Simulation summary

Task: estimate the rev-vdW-DF2 result for the decomposition of adsorbed BC to B and C adatoms on the Rh(111) facet (remark: not checked against measurements).
Answer: reaction energy (each species adsorbed separately) -0.29 eV

Q: What does RPBE//rev-vdW-DF2 give for the H-transfer step from adsorbed BH<sub>2</sub>F to the W(110) surface, BH<sub>2</sub>F* → BHF* + H* (remark: not checked against measurements)?
A: The reaction energy (each species adsorbed separately) is -0.43 eV.

Q: What does r²SCAN+rVV10 give for the reaction Mo(CO)6 → Mo(CO)5* + CO* at a full inhibitor layer of (dimethylamino)trimethylsilane (bound by SiMe3(NMe2) → SiC5H14N* + ½ H2; 2.0 per nm²) on clean molybdenum (110) surface (A = 1.54 nm² per cell) (remark: not checked against measurements; the inhibitors move aside, over an unknown barrier)?
A: The reaction energy (from the separated reactants to the adsorbed products) is -4.22 eV.

Task: estimate the r²SCAN+rVV10//rev-vdW-DF2 result for splitting of Ru(CH<sub>3</sub>)Cl(CO)<sub>3</sub>* into co-products RuCl(CO)<sub>3</sub>* and CH<sub>3</sub>* on the (0001) face of ruthenium (remark: this method puts whole depositions too far uphill).
Answer: reaction energy (each species adsorbed separately) -0.96 eV

Task: estimate the HSE06-D3(BJ)//r²SCAN+rVV10 result for the reaction InMe3 → InMe2* + Me* (dissociative adsorption) on bare Si(100), with buckled dimers (p(2×2)) (in-plane supercell area of 1.18 nm²) (remark: not checked against measurements).
Answer: reaction energy (from the separated reactants to the product) -3.24 eV and reaction energy (from the separated reactants to the product, at the best site found) -3.36 eV

Task: estimate the HSE06-D3(BJ)//r²SCAN+rVV10 result for the reaction N-H* + HfCl4 → N-HfCl3* + HCl at a full inhibitor layer of butyltrihydroxysilane (bound by Si(nBu)(OH)3 + NH2* → SiC4H11O3* + NH3; 3.4 per nm²), less one molecule per cell, on amorphous Si<sub>3</sub>N<sub>4</sub> with surface densities of 4.3 NH<sub>2</sub> and 4.3 NH per nm² (A = 1.16 nm² per cell) (remark: not checked against measurements; its edge-sharing tetrahedra may be unusually reactive; one patch of a glass that a learned potential made; the reference layer relaxed to a lower form; the separated products may be too high; the slab has a lower form).
Answer: reaction energy (from the separated reactants to the separated products) 0.52 eV

Q: What does rev-vdW-DF2 give for the reaction Al(CH3)3F* + IrF5* → Al(CH3)2F* + Ir(CH3)F5* on Al/Ir-terminated IrAl(110) (remark: this method puts whole depositions too far uphill)?
A: The reaction energy (each species adsorbed separately) is 0.76 eV.

Task: estimate the optB88-vdW//rev-vdW-DF2 result for RuHCl(CO)<sub>3</sub>(ads) → RuCl(CO)<sub>3</sub>(ads) + H(ads) on Al-terminated RuAl(100) (remark: this method puts whole depositions too far uphill).
Answer: reaction energy (each species adsorbed separately) -0.04 eV

Q: What does RPBE//r²SCAN+rVV10 give for the reaction SiMe2(NMe2)2 → SiMe2(NMe2)* + NMe2* (SiMe2(NMe2)2 = bis(dimethylamino)dimethylsilane) on clean platinum (111) surface (A = 1.07 nm² per cell) (remark: not checked against measurements; its electronic state is in doubt)?
A: The reaction energy (from the separated reactants to the adsorbed products, with the surface annealed) is 0.47 eV.

Q: What does RPBE//rev-vdW-DF2 give for the reaction IrO(chd)* → Ir(chd)* + O* on Ir(211) (chd: 1,3-cyclohexadiene) (remark: this method puts whole depositions too far uphill)?
A: The reaction energy (each species adsorbed separately) is -1.06 eV.

Task: estimate the r²SCAN+rVV10 result for the ligand transfer F* + SiCl2(CH3)2 → Cl* + SiFCl(CH3)2, which hands Cl to a top Al atom (originally bonded to 3 O and 3 F) on fluorinated (0001)-oriented alpha-phase Al<sub>2</sub>O<sub>3</sub>, fluorine areal density 15.3×10¹⁴ cm⁻² (surface area of 1.37 nm² per cell) (remark: not checked against measurements; a surface atom is also pulled from its site; the product has a lower form).
Answer: reaction energy (from the separated reactants to the separated products) 2.82 eV and desorption energy of the gaseous product 1.34 eV

Task: estimate the rev-vdW-DF2 result for the reaction Ti(CH3NCH2)(N(CH3)2)2(Cp)* → Ti(N(CH3)2)2(Cp)* + CH3NCH2* on N/Ti-terminated TiN(100) (remark: this method puts whole depositions too far uphill).
Answer: reaction energy (each species adsorbed separately) -0.25 eV

Q: What does RPBE//rev-vdW-DF2 give for C<sub>2</sub>H<sub>4</sub>(ads) → CH<sub>2</sub>CH(ads) + H(ads) on Al-terminated γ-TiAl(110) (remark: not checked against measurements)?
A: The reaction energy (each species adsorbed separately) is -0.70 eV.

Q: What does ωB97M-V//r²SCAN+rVV10 give for the reaction O-[C8H11O2Si]* + Ru(EtCp)2 → O-Ru(EtCp)* + [C8H11O2Si]EtCp (Ru(EtCp)2 = bis(ethylcyclopentadienyl)ruthenium) at a full inhibitor layer of trimethoxy(phenyl)silane (bound by SiPh(OMe)3 + H* → SiC8H11O2* + CH4O; 2.1 per nm²), less one molecule per cell, on amorphous SiO<sub>2</sub> surface with an OH density of 4.1 nm⁻² (A = 1.45 nm² per cell) (remark: not checked against measurements; one patch of a glass that a learned potential made; the reference layer relaxed to a lower form; the slab has a lower form)?
A: The reaction energy (from the separated reactants to the adsorbed products) is 3.23 eV and the reaction energy (from the separated reactants to the separated products) is 3.90 eV.

Task: estimate the rev-vdW-DF2 result for the reaction Co(CH3NC(CH3)NCH2)(Me-amd)* → Co(Me-amd)* + CH3NC(CH3)NCH2* on Al/Co-terminated CoAl(110) (Me-amd: N,N'-dimethylacetamidinate) (remark: this method puts whole depositions too far uphill).
Answer: reaction energy (each species adsorbed separately) -0.23 eV

Q: What does RPBE//rev-vdW-DF2 give for the dissociation step Al(CH<sub>3</sub>)(a) → Al(a) + CH<sub>3</sub>(a) on cobalt (0001) (remark: this method puts whole depositions too far uphill)?
A: The reaction energy (each species adsorbed separately) is 1.08 eV.

Q: What does RPBE//rev-vdW-DF2 give for Rh(CH<sub>2</sub>CHCH<sub>2</sub>)<sub>2</sub>* -> Rh(CH<sub>2</sub>CHCH<sub>2</sub>)(CH<sub>2</sub>CHCH)* + H* on RhSi(011) with the MnP structure, Si-terminated, in the b < a < c setting (remark: this method puts whole depositions too far uphill)?
A: The reaction energy (each species adsorbed separately) is 0.03 eV.

Task: estimate the RPBE//rev-vdW-DF2 result for the reaction hfac* + HCOOH* → Hhfac* + HCOO* on Cu(111) (Hhfac: hexafluoroacetylacetone (enol), hfac: hexafluoroacetylacetonate) (remark: not checked against measurements).
Answer: reaction energy (each species adsorbed separately) -0.54 eV

Task: estimate the r²SCAN+rVV10//rev-vdW-DF2 result for CH<sub>3</sub>CHCH<sub>2</sub>_ads → CH<sub>3</sub>CCH<sub>2</sub>_ads + H_ads on silicon-terminated tetragonal WSi<sub>2</sub>(112) (remark: not checked against measurements).
Answer: reaction energy (each species adsorbed separately) 0.06 eV

Task: estimate the HSE06-D3(BJ)//r²SCAN+rVV10 result for the reaction C4H10O3P* + H* → BuPO3H2 at a full inhibitor layer of butylphosphonic acid (bound by BuPO3H2 + OH* → PC4H10O3* + H2O; 3.3 per nm²) on amorphous HfO<sub>2</sub> surface with an OH density of 6.7 nm⁻² (A = 1.19 nm² per cell) (remark: r2SCAN+rVV10 missed its lab check on layers' densities and losses; one patch of a glass that a learned potential made; other bonds change too).
Answer: reaction energy (to the adsorbed products) 0.80 eV, reaction energy (to the separated products) 4.00 eV and desorption energy of the gaseous product 3.20 eV

Q: What does rev-vdW-DF2 give for CH<sub>3</sub>NC(CH<sub>2</sub>)NCH<sub>3</sub>(a) → CH<sub>3</sub>NCNCH<sub>3</sub>(a) + CH<sub>2</sub>(a) at the Si-terminated CoSi<sub>2</sub>(111) surface (remark: not checked against measurements)?
A: The reaction energy (each species adsorbed separately) is 0.06 eV.

Q: What does rev-vdW-DF2 give for the reaction MoH2Cp2* + H* → MoH2(Cp)* + CpH* on Si-terminated tetragonal MoSi2(112) (remark: this method puts whole depositions too far uphill)?
A: The reaction energy (each species adsorbed separately) is -1.67 eV.

Task: estimate the rev-vdW-DF2 result for the reaction Al(CH3CH(CH2)CH3)(N(CH3)2)* → Al(CH3CH(CH2)CH3)* + N(CH3)2* on Al/Sc-terminated Al3Sc(111) (remark: this method puts whole depositions too far uphill).
Answer: reaction energy (each species adsorbed separately) 0.38 eV